First-principles data

DFT-r2SCAN gives the fluorine–boron complex (F_O–B_Si) in hafnon (hafnium silicate) (net charge 0 e) a Bader charge of one O atom 3.4 Å from the defect center of -1.48 e, a Bader charge of one Hf atom 3.4 Å from the defect center of 2.73 e, a Bader charge of one Hf atom 3.8 Å from the defect center of 2.74 e, an O Bader charge averaged over 3 atoms located 3.8 Å from the center of the defect of -1.48 e, a Bader charge of one O atom 4.0 Å from the defect center of -1.48 e and a Bader charge of one O atom 5.0 Å from the defect center of -1.48 e. one-shot HSE06 on r2SCAN+rVV10 orbitals and geometries gives a slab model of the monoclinic HfO2 (001) surface (P21/c, free-standing, 6 cation layers) (2×1, bare, 2 Dy for Hf and 1 O vacancy per cell (53 Å²), dopants in the cation layer just beneath the outermost one) (remark: the same calculation in r2SCAN+rVV10 missed its lab check; includes a lasting rearrangement of the host) a Dy dopant segregation energy referenced to the mid-film position, negative for favorable segregation of -0.324 eV per Dy.